trigonal GeBiSe$_3$ (space group No. 162) | DFT-LDA | energy of formation: -0.3 eV/atom
tetragonal Lu$_3$RhNi$_2$ (space group No. 123) | r2SCAN meta-GGA | energy of formation: -0.6 eV/atom
trigonal Ti$_3$W$_3$Al$_2$C$_4$ (space group No. 156) | AM05 (remark: doubtful: it includes the strain energy of another functional's geometry) | energy of formation: -0.5 eV/atom
monoclinic HgAs$_2$S$_4$ (space group No. 12) | HSE06 hybrid DFT | energy of formation: -0.1 eV/atom
InAl3AsSb3 (space group Amm2) | r2SCAN+D3(BJ) | energy of formation: -0.3 eV/atom
Hf₂CuB₂ (space group Cmmm) | r2SCAN meta-GGA | energy of formation: -0.7 eV/atom
monoclinic CdZn$_3$S$_2$Te$_2$ (space group No. 6) | PET-MAD-S 1.6 (machine-learned potential) | energy of formation: -0.7 eV/atom
cubic Ga$_4$P$_3$N (space group No. 221) | RPA@r2SCAN | energy of formation: 0.2 eV/atom
monoclinic BaSr$_5$S$_2$Se$_4$ (space group No. 12) | PET-OMAD-S (machine-learned potential) | energy of formation: -2.1 eV/atom
trigonal Pt$_2$Zn$_2$Ge (space group No. 164) | HSE06 hybrid DFT (remark: doubtful: it includes the strain energy of another functional's geometry) | energy of formation: -0.5 eV/atom
rhombohedral Mg$_2$AsPSe$_6$ (space group No. 146) | DFT-LDA | energy of formation: -0.5 eV/atom
cubic AgAu$_4$Sn (space group No. 216) | r2SCAN meta-GGA | energy of formation: 0.1 eV/atom
trigonal ZrSnTe$_4$ (space group No. 156) | DFT-LDA | energy of formation: -0.5 eV/atom
NiWF6 (space group R-3) | MS-B86bl (remark: doubtful: it includes the strain energy of another functional's geometry) | energy of formation: -1.9 eV/atom
tetragonal MoFe$_2$ScN (space group No. 123) | DFT (PBEsol) | energy of formation: -0.3 eV/atom
trigonal BaTiP$_2$O$_8$ (space group No. 164) | MACE-MPA-0 (machine-learned potential) | energy of formation: -2.9 eV/atom
tetragonal In$_4$Ge$_2$TeS (space group No. 82) | r2SCAN meta-GGA | energy of formation: -0.3 eV/atom
orthorhombic HfTa$_3$Si$_2$ (space group No. 42) | BEEF-vdW | energy of formation: -0.6 eV/atom
Ga3SbNAs3 (space group Amm2) | DFT (PBEsol) | energy of formation: 0.1 eV/atom
rhombohedral Sr$_2$PtZn (space group No. 160) | PET-OMAD-S (machine-learned potential) | energy of formation: -0.6 eV/atom
monoclinic PbTi$_2$O$_5$ (space group No. 5) | HSE06 hybrid DFT | energy of formation: -2.7 eV/atom
triclinic Ru$_3$As$_7$P$_5$ (space group No. 1) | r2SCAN meta-GGA | energy of formation: -0.3 eV/atom
tetragonal NiAuCu$_2$Sn$_8$ (space group No. 139) | SevenNet-l3i5 (machine-learned potential) | energy of formation: -0.1 eV/atom
trigonal GaAl$_3$B$_2$P$_6$ (space group No. 156) | DFT (PBEsol) | energy of formation: -0.3 eV/atom
hexagonal Ta$_6$Ge$_2$P (space group No. 189) | PET-OMat-S (machine-learned potential) | energy of formation: -0.5 eV/atom
triclinic Ga$_3$Sb$_2$As (space group No. 2) | HSE06 hybrid DFT | energy of formation: -0.2 eV/atom
Cs2Na2MgZnO4 (space group C2) | MACE-MPA-0 (machine-learned potential) | energy of formation: -1.6 eV/atom
monoclinic Sn$_2$Pt$_2$S$_6$TeSe (space group No. 8) | r2SCAN+D3(BJ) | energy of formation: -0.5 eV/atom
NbRuCuAl (space group F-43m) | HSE06 hybrid DFT (remark: doubtful: it includes the strain energy of another functional's geometry) | energy of formation: -0.4 eV/atom
orthorhombic Cu$_3$Si (space group No. 47) | r2SCAN meta-GGA | energy of formation: 0.0 eV/atom; vs observed: Cu3Si (phase not stated): formation enthalpy -13.6 kJ/mol
CsAu3S2 (space group P-3m1) | MS1 | energy of formation: -0.5 eV/atom
tetragonal Sc$_2$RuFe (space group No. 123) | PET-OMat-S (machine-learned potential) | energy of formation: -0.3 eV/atom